## acid dissociation [Zr(C₃H₂O₄)(OH)₂(H₂O)₃] ⇌ [Zr(C₃H₂O₄)(OH)₃(H₂O)]⁻ + H₂O + H⁺ in aqueous solution, ligand, in any protonation state: malonate
PBE0-D3(BJ)/SMD//B3LYP-D4 with no outer waters and a literature proton hydration energy results
remark: the same calculation in ωB97M-V/SMD missed its lab check; the method's mean absolute error on like measurements is 4.1 log units
pK_a at 25 °C: 2.6

## ionization equilibrium HNO₃ ⇌ H⁺ + NO₃⁻ (aqueous), ligand, in any protonation state: nitrate
ωB97M-V/C-PCM//B3LYP-D4 with no outer waters and a literature proton hydration energy results
remark: the same calculation in ωB97M-V/SMD missed its lab check
pK_a at 25 °C: -4.4

## the aqueous equilibrium [MoO3(C2H4NO2)(H2O)]⁻ ⇌ [MoO3(C2H4NO2)(OH)]²⁻ + H⁺, ligand, in any protonation state: glycinate
PBE0-D3(BJ)/SMD//B3LYP-D4 with no outer waters and a literature proton hydration energy results
remark: the same calculation in ωB97M-V/SMD missed its lab check; the method's mean absolute error on like measurements is 4.1 log units
pK_a at 25 °C: 12.5

## acid dissociation [Ni(OH)₂(H₂O)₄]⁺ ⇌ [Ni(OH)₃(H₂O)₃] + H⁺ in water
PBE0-D3(BJ)/SMD//B3LYP-D4 with 12 explicit outer waters results
remark: the same calculation in ωB97M-V/SMD missed its lab check; the method's mean absolute error on like measurements is 2.2 log units
pK_a at 25 °C: 2.9

## acid dissociation [Fe(NH₂OH)(H₂O)₅]²⁺ ⇌ [Fe(NH₂OH)(OH)(H₂O)₄]⁺ + H⁺ in water, ligand, in any protonation state: hydroxylamine
ωB97M-V/C-PCM//B3LYP-D4 with no outer waters and a literature proton hydration energy results
remark: the same calculation in ωB97M-V/SMD missed its lab check
pK_a at 25 °C: 2.5

## acid dissociation [Pd(OH)(H₂O)₃]⁺ ⇌ [Pd(OH)₂(H₂O)₂] + H⁺ in water
r²SCAN-D4/SMD//B3LYP-D4 with 12 explicit outer waters results
remark: the same calculation in ωB97M-V/SMD missed its lab check; the method's mean absolute error on like measurements is 2.6 log units
pK_a at 25 °C: 2.7

## ionization equilibrium [Ba(HO₂)(H₂O)₈]⁺ ⇌ H⁺ + [Ba(HO₂)(OH)(H₂O)₆] + H₂O in aqueous media, ligand, in any protonation state: peroxide
r²SCAN-D4/SMD//B3LYP-D4 with no outer waters and a literature proton hydration energy results
remark: the same calculation in ωB97M-V/SMD missed its lab check; the method's mean absolute error on like measurements is 4.0 log units
pK_a at 25 °C: 15.6

## ionization equilibrium [SrCl(H₂O)₇]⁺ ⇌ H⁺ + [SrCl(OH)(H₂O)₅] + H₂O in aqueous media
ωB97M-V/C-PCM//B3LYP-D4 with no outer waters and a literature proton hydration energy results
remark: the same calculation in ωB97M-V/SMD missed its lab check
pK_a at 25 °C: 14.8

## deprotonation of [TiF₂(OH)₂(H₂O)₂] to [TiF₂(OH)₃(H₂O)]⁻ and H⁺ in aqueous solution
DLPNO-CCSD(T)/CBS//B3LYP-D4 plus ωB97M-V/SMD solvation with no outer waters and a literature proton hydration energy results
remark: the same calculation in ωB97M-V/SMD missed its lab check; the method's mean absolute error on like measurements is 4.4 log units
pK_a at 25 °C: 8.1

## reaction [ZnCl(H₂O)₅]⁺ ⇌ [ZnCl(OH)(H₂O)₂] + 2 H₂O + H⁺ in aqueous solution
ωB97M-V/SMD//B3LYP-D4 with no outer waters and a literature proton hydration energy results
remark: this method missed its lab check; the method's mean absolute error on like measurements is 4.1 log units
pK_a at 25 °C: 5.1
standard Gibbs energy of reaction (ΔrG°) at 25 °C: 28.9 kJ/mol

## acid dissociation [Ru(C₂O₄)(H₂O)₄]⁺ ⇌ [Ru(C₂O₄)(OH)(H₂O)₃] + H⁺ in water, ligand, in any protonation state: oxalate
ωB97M-V/C-PCM//B3LYP-D4 with no outer waters and a literature proton hydration energy results
remark: the same calculation in ωB97M-V/SMD missed its lab check
pK_a at 25 °C: -5.5

## acid dissociation [AlF₃(H₂O)₃] ⇌ [AlF₃(OH)(H₂O)]⁻ + H₂O + H⁺ in aqueous solution
r²SCAN-D4/SMD//B3LYP-D4 with 12 explicit outer waters results
remark: the same calculation in ωB97M-V/SMD missed its lab check; the method's mean absolute error on like measurements is 2.6 log units
pK_a at 25 °C: 7.4

## reaction [MoO₂(C₂O₄)(OH)(H₂O)]⁻(aq) ⇌ [MoO₃(C₂O₄)(H₂O)]²⁻(aq) + H⁺(aq), ligand, in any protonation state: oxalate
ωB97M-V/SMD//B3LYP-D4 with 12 explicit outer waters results
remark: this method missed its lab check; the method's mean absolute error on like measurements is 1.6 log units
pK_a at 25 °C: 2.3
standard Gibbs energy of reaction (ΔrG°) at 25 °C: 13.1 kJ/mol

## deprotonation of [GaCl₃(H₂O)] to [GaCl₃(OH)]⁻ and H⁺ in aqueous solution
ωB97M-V/SMD//B3LYP-D4 with no outer waters and a literature proton hydration energy results
remark: this method missed its lab check; the method's mean absolute error on like measurements is 4.1 log units
pK_a at 25 °C: -3.9
standard Gibbs energy of reaction (ΔrG°) at 25 °C: -22.5 kJ/mol

## the aqueous equilibrium [Si(C6H6O7)(OH)2(H2O)] ⇌ [Si(C6H6O7)(OH)3]⁻ + H⁺, ligand, in any protonation state: citrate
PBE0-D3(BJ)/SMD//B3LYP-D4 with no outer waters and a literature proton hydration energy results
remark: the same calculation in ωB97M-V/SMD missed its lab check; the method's mean absolute error on like measurements is 4.1 log units
pK_a at 25 °C: 0.5

## acid dissociation [CoF₂(H₂O)₄]⁺ ⇌ [CoF₂(OH)(H₂O)₃] + H⁺ in water
ωB97M-V/SMD//B3LYP-D4 with 12 explicit outer waters results
remark: this method missed its lab check; the method's mean absolute error on like measurements is 1.6 log units
pK_a at 25 °C: 3.1
standard Gibbs energy of reaction (ΔrG°) at 25 °C: 17.9 kJ/mol

## reaction [TeOF₃(OH)₂]⁻(aq) ⇌ [TeO₂F₃(OH)]²⁻(aq) + H⁺(aq)
r²SCAN-D4/SMD//B3LYP-D4 with 12 explicit outer waters results
remark: the same calculation in ωB97M-V/SMD missed its lab check; the method's mean absolute error on like measurements is 2.6 log units
pK_a at 25 °C: 6.2

## acid dissociation [Ni(C₂H₃N₃)(H₂O)₅]²⁺ ⇌ [Ni(C₂H₂N₃)(H₂O)₅]⁺ + H⁺ in water, ligand, in any protonation state: 1,2,4-triazole
LC-ωPBE-D3(BJ)/SMD//B3LYP-D4 with no outer waters and a literature proton hydration energy results
remark: the same calculation in ωB97M-V/SMD missed its lab check; the method's mean absolute error on like measurements is 4.1 log units
pK_a at 25 °C: 7.5

## deprotonation of [MoO₂F₂(H₂O)₂] to [MoO₂F₂(OH)(H₂O)]⁻ and H⁺ in aqueous solution
PBE0-D3(BJ)/SMD//B3LYP-D4 with 12 explicit outer waters results
remark: the same calculation in ωB97M-V/SMD missed its lab check; the method's mean absolute error on like measurements is 2.2 log units
pK_a at 25 °C: 3.4

## the aqueous equilibrium C5H10NO2⁺ ⇌ C5H9NO2 + H⁺, ligand, in any protonation state: L-prolinate
DLPNO-CCSD(T)/CBS//B3LYP-D4 plus ωB97M-V/SMD solvation with no outer waters and a literature proton hydration energy results
remark: the same calculation in ωB97M-V/SMD missed its lab check; the method's mean absolute error on like measurements is 3.2 log units
pK_a at 25 °C: 2.4

## acid dissociation [La(OH)(H₂O)₇]²⁺ ⇌ [La(OH)₂(H₂O)₆]⁺ + H⁺ in water
PBE0-D3(BJ)/SMD//B3LYP-D4 with 12 explicit outer waters results
remark: the same calculation in ωB97M-V/SMD missed its lab check; the method's mean absolute error on like measurements is 2.2 log units
pK_a at 25 °C: 8.3

## H₂O uptake by the [MoOF(OH)₃]⁻ anion in aqueous solution yielding the [MoOF(OH)₄]²⁻ dianion and H⁺
ωB97M-V/SMD//B3LYP-D4 with 12 explicit outer waters results
remark: this method missed its lab check; the method's mean absolute error on like measurements is 1.6 log units
pK_a at 25 °C: 8.2
standard Gibbs energy of reaction (ΔrG°) at 25 °C: 46.7 kJ/mol

## the aqueous equilibrium [Ce(SO4)2(H2O)6]⁻ ⇌ [Ce(SO4)2(OH)(H2O)5]²⁻ + H⁺, ligand, in any protonation state: sulfate
r²SCAN-D4/SMD//B3LYP-D4 with no outer waters and a literature proton hydration energy results
remark: the same calculation in ωB97M-V/SMD missed its lab check; the method's mean absolute error on like measurements is 4.0 log units; Ce's f orbital was held fixed, which can move it by several kJ/mol
pK_a at 25 °C: 14.2

## ionization equilibrium C₆H₅NO₂ ⇌ H⁺ + C₆H₄NO₂⁻ (aqueous), ligand, in any protonation state: picolinate
ωB97M-V/SMD//B3LYP-D4 with 12 explicit outer waters plus a DLPNO-CCSD(T) correction found without them results
remark: the method's mean absolute error on like measurements is 1.0 log units
pK_a at 25 °C: 5.2

## the aqueous equilibrium [Ru(C6H5O7)(H2O)3] ⇌ [Ru(C6H5O7)(OH)(H2O)2]⁻ + H⁺, ligand, in any protonation state: citrate
ωB97M-V/SMD//B3LYP-D4 with no outer waters and a literature proton hydration energy results
remark: this method missed its lab check; the method's mean absolute error on like measurements is 4.1 log units
pK_a at 25 °C: 3.7
standard Gibbs energy of reaction (ΔrG°) at 25 °C: 21.2 kJ/mol

## deprotonation of [Cu(C₆H₆O₇)(H₂O)₃] to [Cu(C₆H₅O₇)(H₂O)₃]⁻ and H⁺ in aqueous solution, ligand, in any protonation state: citrate
r²SCAN-D4/SMD//B3LYP-D4 with no outer waters and a literature proton hydration energy results
remark: the same calculation in ωB97M-V/SMD missed its lab check; the method's mean absolute error on like measurements is 4.0 log units
pK_a at 25 °C: 4.6

## acid dissociation [Ga(C₂H₇O₇P₂)(H₂O)₄]²⁺ ⇌ [Ga(C₂H₆O₇P₂)(H₂O)₄]⁺ + H⁺ in water, ligand, in any protonation state: 1-hydroxyethane-1,1-diphosphonate
PBE0-D3(BJ)/SMD//B3LYP-D4 with no outer waters and a literature proton hydration energy results
remark: the same calculation in ωB97M-V/SMD missed its lab check; the method's mean absolute error on like measurements is 4.1 log units
pK_a at 25 °C: -5.4

## the aqueous equilibrium [WO2(C6H6O7)(OH)]⁻ ⇌ [WO2(C6H5O7)(OH)]²⁻ + H⁺, ligand, in any protonation state: citrate
LC-ωPBE-D3(BJ)/SMD//B3LYP-D4 with no outer waters and a literature proton hydration energy results
remark: the same calculation in ωB97M-V/SMD missed its lab check; the method's mean absolute error on like measurements is 4.1 log units
pK_a at 25 °C: 0.7

## the aqueous equilibrium [Cu(C3H4N2)(H2O)2]⁺ ⇌ [Cu(C3H4N2)(OH)] + H2O + H⁺, ligand, in any protonation state: imidazole
LC-ωPBE-D3(BJ)/SMD//B3LYP-D4 with no outer waters and a literature proton hydration energy results
remark: the same calculation in ωB97M-V/SMD missed its lab check; the method's mean absolute error on like measurements is 4.1 log units
pK_a at 25 °C: 7.6

## ionization equilibrium [Ce(C₃H₂O₄)(H₂O)₈]⁺ ⇌ H⁺ + [Ce(C₃H₂O₄)(OH)(H₂O)₆] + H₂O in aqueous media, ligand, in any protonation state: malonate
ωB97M-V/SMD//B3LYP-D4 with no outer waters and a literature proton hydration energy results
remark: this method missed its lab check; the method's mean absolute error on like measurements is 4.1 log units
pK_a at 25 °C: 9.8
standard Gibbs energy of reaction (ΔrG°) at 25 °C: 55.9 kJ/mol

## the aqueous equilibrium [Cr(C3H4N2)(H2O)5]³⁺ ⇌ [Cr(C3H4N2)(OH)(H2O)4]²⁺ + H⁺, ligand, in any protonation state: imidazole
PBE0-D3(BJ)/SMD//B3LYP-D4 with no outer waters and a literature proton hydration energy results
remark: the same calculation in ωB97M-V/SMD missed its lab check; the method's mean absolute error on like measurements is 4.1 log units
pK_a at 25 °C: -1.8

## acid dissociation [PtCl(H₂O)₃]⁺ ⇌ [PtCl(OH)(H₂O)₂] + H⁺ in water
LC-ωPBE-D3(BJ)/SMD//B3LYP-D4 with no outer waters and a literature proton hydration energy results
remark: the same calculation in ωB97M-V/SMD missed its lab check; the method's mean absolute error on like measurements is 4.1 log units
pK_a at 25 °C: 2.3